First-principles data

non-crystalline TiO2 with 4.1 surface OH groups per square nanometer, reaction EtOH → OEt* + H* (by O-H scission; EtOH = ethanol), A = 1.46 nm² per cell | ωB97M-V//r2SCAN+rVV10 (remark: r2SCAN+rVV10 missed its lab check on barriers; one patch of a glass that a learned potential made; the saddle may be that of another motion) | Ea from the adsorbed state: 0.67 eV | apparent barrier (transition state vs. separated reactants): -0.53 eV
reaction Ru(chd)* → Ru(cyclo[CH2CHCHCHCHCH])* + H* on Ru(0001), chd: 1,3-cyclohexadiene | r2SCAN+rVV10//rev-vdW-DF2 (remark: this method puts whole depositions too far uphill) | ΔE of reaction with adsorbates at infinite separation: -0.56 eV
disilicon dinitride oxide (Si2N2O) in Cmc21, No. 36, Co_Si, charge-state-specific ground-state geometry | DD-r2SCAN (remark: not checked against measurements) | Ω_rel at q = 0: 6.0 Å^3
an adatom of F on free-standing monolayer 1T-SnS2 | r2SCAN+rVV10 (remark: the same atoms are lower as another defect; one charge is never the lowest in HSE06 (negative U); such values missed their lab check) | transition level ε(0/+) measured from the VBM: 1.00 eV | transition level ε(0/+) measured down from the CBM: 0.95 eV | ε(+1/0) vs. vacuum: -6.11 eV | transition level ε(-/0) measured from the VBM: 1.10 eV | transition level ε(-/0) measured down from the CBM: 0.85 eV | ε(0/-1) vs. vacuum: -6.01 eV
[Sb(OH)4(H2O)2]+ in water, octahedral, S = 0 | ωB97M-V/SMD//B3LYP-D4 with 12 explicit outer waters | average combined charge of the outer solvating waters in the intrinsic atomic orbital scheme: 0.46 e
non-crystalline Al2O3 with 7.2 surface OH groups per square nanometer, reaction tBuCOOH → O2CtBu* + H* (by O-H scission; tBuCOOH = pivalic acid), A = 1.11 nm² per cell | r2SCAN+rVV10 (remark: this method missed its lab check on barriers; includes a surface proton's move; one patch of a glass that a learned potential made; the slab has a lower form) | Ea from the adsorbed state: 0.34 eV
neutral H atom interacting with a neutral Li atom in vacuum, screened-to-unscreened ratio of the internuclear potential, for the lowest state found | scalar-relativistic r2SCAN (remark: not checked against measurements) | screening function of the repulsive pair potential at 0.05 Å: 0.801 | screening function of the repulsive pair potential at 0.07 Å: 0.732 | screening function of the repulsive pair potential at 0.1 Å: 0.641 | screening function of the repulsive pair potential at 0.125 Å: 0.578 | screening function of the repulsive pair potential at 0.15 Å: 0.523 | screening function of the repulsive pair potential at 0.2 Å: 0.438
methylated amorphous SiO2 (a model of SiOCH), with 2.8 Si-CH3 and 1.4 OH per nm², reaction OH* + aniline → NHPh* + H2O, 1.45 nm² cell | r2SCAN+rVV10 (remark: this method missed its lab check on barriers; one patch of a glass that a learned potential made; the slab may have a lower form) | Ea from the adsorbed state: 1.76 eV | apparent barrier (transition state vs. separated reactants): 0.83 eV
the gas-phase dissociative ionization e⁻ + HfCp2Br → HfCp2 + Br⁺ + 2 e⁻ | PBE0-D3(BJ)//ωB97X-D3(BJ) (remark: not checked against measurements; a ground state's spin is unsure) | Eth (thermochemical, 0 K): 16.50 eV
an N vacancy near the interface of Al2O3 on GaN(0001), 1.5 Å into the GaN from interface 1, the Ga face, (0001), of GaN against Al2O3, at a site bonded to 4 Ga | TASK (remark: one site in one model; the defect moves or rebonds away from this site; includes a wider rearrangement of the stack; not converged with the cell's size; the same calculation in HSE06 missed its lab check) | effective correlation energy U_eff at charge state +2: -0.82 eV
model 2 of the SiO2/Si(110) interface, Si dangling bond (backed by three Si, a centre of the Pb family) near the interface, 2.2 angstroms inside the silicon from interface 2 | DFT-HSE06 (remark: one site in one model; this method failed its lab check) | Et − Ev (+1/0), Si: 0.23 eV | depth of the (+1/0) transition level below the Si conduction band edge: 0.90 eV | Et − Ev (+1/0), a-SiO2: 3.93 eV | EC − Et (+1/0, a-SiO2): 3.54 eV | Et − Ev (0/-1), Si: 0.83 eV | depth of the (0/-1) transition level below the Si conduction band edge: 0.29 eV
Cl/Pd(110) with 1.2 Cl atoms nm⁻² adsorbed on the originally clean surface, reaction HCl(g) → Cl(surface) + 1/2 H2(g), surface area of 0.86 nm² per cell | RPBE//r2SCAN+rVV10 (remark: r2SCAN+rVV10 missed its lab check; its electronic state is in doubt; r2SCAN+rVV10's magnetism here may be an artefact) | mean ΔE_rxn from zero up to this coverage: -0.63 eV
reaction Cu(hfac)2* + H* → Cu(hfac)* + Hhfac* on Al-terminated θ-CuAl2(001), Hhfac: hexafluoroacetylacetone (enol), hfac: hexafluoroacetylacetonate | rev-vdW-DF2 | length of the breaking Cu-O bond in the transition state: 2.63 Å | O···H distance in the TS geometry (bond making): 1.22 Å | magnitude of the imaginary vibrational wavenumber at the saddle point, slab kept rigid: 1130 cm⁻¹ | net QTAIM charge on the adsorbate in the transition state: -4.96 e | ZPVE correction to the forward barrier height: -0.03 eV
amorphous HfO2 with 6.7 OH per nm², reaction Hf(NMe2)4 → HfC8H24N4(H)* (in which the surface's O-H bond parts, with what it took from the surface in brackets; Hf(NMe2)4 = tetrakis(dimethylamido)hafnium) at a full inhibitor layer of pivalic acid (bound by tBuCOOH + OH* → C5H9O2* + H2O; 3.3 per nm²), 1.19 nm² cell, gas at 10 Pa | transition-state theory on r2SCAN+rVV10 (remark: not checked against measurements; a product has no bond to the surface, and might desorb; an unconfirmed saddle; one patch of a glass that a learned potential made; the product can fall back, so it assumes a further step that takes 1 s; with estimated vibrations) | log10 of the site-normalised net rate (s⁻¹) at 150 °C, parallel reactions not considered: -28.6 | log10 of the site-normalised net rate (s⁻¹) at 250 °C, parallel reactions not considered: -27.1 | log10 of the site-normalised net rate (s⁻¹) at 350 °C, parallel reactions not considered: -26.1
Si-terminated IrSi(011) bearing a N(CH3)2 adlayer (axes b < a < c), in-plane cell area 1.57 nm² | rev-vdW-DF2 | Φ at 2.5 adsorbates per nm²: 4.15 eV | mean Bader charge per adsorbate at 2.5 per nm²: -0.70 e | Φ at 3.2 adsorbates per nm²: 4.01 eV | mean Bader charge per adsorbate at 3.2 per nm²: -0.71 e | Φ at 3.8 adsorbates per nm²: 3.96 eV | mean Bader charge per adsorbate at 3.8 per nm²: -0.71 e
F⁺ elimination from C6F14⁺ in vacuum to yield CF3CFCF2CF2CF2CF3, parent molecule: perfluorohexane | ωB97M-V//ωB97X-D3(BJ) (remark: not checked against measurements) | reaction energy for dissociation at 0 K: 10.65 eV